With r2SCAN meta-GGA, we obtain for CrCoRu intermetallic (space group P21/m) a saturation magnetization of 0.073 T and a spin polarization P at the Fermi energy of 31 %.
With r2SCAN+rVV10, we obtain for Sb3TeAt7 (space group P3m1) an E_f of -0.21 eV/atom.
With r2SCAN+U, we obtain for MnMgAs2O7 (space group P21/c) a hole effective mass along the b axis of 11 mₑ.
Calculations on GdICl2 (space group C2/m) with HSE06 hybrid DFT yield a calculated bandgap energy of 4.35 eV.
Calculations on In2Ba2Ge2As (space group C2/m) with r2SCAN meta-GGA yield a C_abs/V of a small sphere in water (400–700 nm) of 14 μm²/μm³ and a C_abs/V of a small sphere in water (700–1350 nm) of 4.0 μm²/μm³.
With r2SCAN meta-GGA, we obtain for Ag4In2Ga intermetallic (space group P3m1) a mean Bader basin volume V_Bader of Ag of 19.2 Å^3, a mean Bader basin volume V_Bader of In of 20.3 Å^3 and a mean Bader basin volume V_Bader of Ga of 16.4 Å^3.
Calculations on La2AgInSe5 (space group Cmc21) with r2SCAN+rVV10 yield an E_f of -1.51 eV/atom.
Calculations on NbRh5Si (space group P4/mmm) with r2SCAN meta-GGA yield an average net Bader charge per Nb atom of 1.51 e, an average net Bader charge per Rh atom of -0.49 e and an average net Bader charge per Si atom of 0.96 e.
Calculations on the cobalt rhenium oxide CoReO4 (space group Cmmm) with r2SCAN+U shifted to the HSE06 gap yield a n (E ∥ a, λ = 589 nm) of 3.66, a b-axis refractive index at 589 nm of 2.66 and a RI at 589 nm (along c) of 2.85.
Calculations on the manganese molybdenum nitride MnMoN2 (space group Pbcm) with r2SCAN meta-GGA yield a calculated direct band gap deformation potential ∂E_g,dir/∂ln V of 3.41 eV, a slope of ln(magnetic moment) vs. ln(volume) of 0.46 and a bulk modulus under hydrostatic loading of 252 GPa.
With r2SCAN meta-GGA, we obtain for Tl6PuO12 (space group R-3) an average net Bader charge per Tl atom of 1.59 e, an average net Bader charge per Pu atom of 2.73 e and an average net Bader charge per O atom of -1.02 e.
Calculations on Ge2Sb2Te5 (GST) (space group Cm) with r2SCAN+rVV10 yield an average net Bader charge per Ge atom of 0.40 e, an average net Bader charge per Sb atom of 0.57 e and an average net Bader charge per Te atom of -0.39 e.